Simulation summary

According to hybrid DFT (HSE06), orthorhombic Li$_{2}$H$_{4}$O$_{2}$BrI (space group Pmm2) (uniaxial strain ∥ [001]: +1%) has a calculated smallest direct gap of 4.875 eV.

At the hybrid DFT (HSE06) level, Rb3PSe4 (space group I-43m) (on the lattice of Rb3SbSe4) shows a calculated smallest direct gap of 3.083 eV.

At the r²SCAN+D3(BJ) level, orthorhombic silicon disulfide shows a calculated smallest direct gap of 3.493 eV.

At the DD-RSH-CAM level, rhombohedral MgCdZn$_{3}$Se$_{5}$ (space group R3m) shows a calculated smallest direct gap of 2.622 eV.

According to hybrid DFT (HSE06), trigonal GaAl$_{5}$N$_{6}$ (space group P3m1) (uniaxial strain ∥ [0001]: -3%) has a calculated smallest direct gap of 4.867 eV.

According to Hartree-Fock, rhombohedral Cd$_{2}$Mg$_{5}$S$_{7}$ (space group R3m) has a calculated smallest direct gap of 9.708 eV.

At the CAM-B3LYP level, BeMg3Te4 (space group Cm) (-1.5% uniaxial strain along [010]) shows a calculated smallest direct gap of 5.906 eV.

At the PBE0@PBE level, BeSO4 (space group I-4) (at 4.5 GPa) shows a calculated smallest direct gap of 10.65 eV.

According to DFT (LDA), orthorhombic AuC$_{2}$N$_{3}$ (space group Cmcm) (+2.4% isotropic strain within the (001) plane) has a calculated smallest direct gap of 2.633 eV.

At the rVV10 level, trigonal Ca$_{2}$Al$_{2}$Se$_{5}$ (space group P$\bar{3}$m1) shows a calculated smallest direct gap of 0.539 eV.

According to DFT (r2SCAN), rhombohedral HfSn$_{3}$S$_{7}$Se (space group R3m) has a calculated smallest direct gap of 1.035 eV.

According to HSE12, orthorhombic SnPtS$_{4}$ (space group Imma) (constrained to the SnPtSe$_{4}$ lattice) has a calculated smallest direct gap of 2.301 eV.

According to hybrid DFT (HSE06), orthorhombic Ti$_{4}$Pt$_{4}$Pb$_{3}$Si (space group Pmm2) has a calculated smallest direct gap of 1.089 eV.

At the DFT (PBEsol) level, hexagonal LiSnN (space group P6$_{3}$mc) (constrained to the LiGeN lattice) shows a calculated smallest direct gap of 1.203 eV.

According to hybrid DFT (HSE06), rhombohedral LaBiAl$_{2}$O$_{6}$ (space group R3) (+3% isotropic strain within the (0001) plane) has a calculated smallest direct gap of 4.490 eV.

At the ωB97X level, orthorhombic Si$_{2}$GeSn (space group Fmm2) shows a calculated smallest direct gap of 4.960 eV.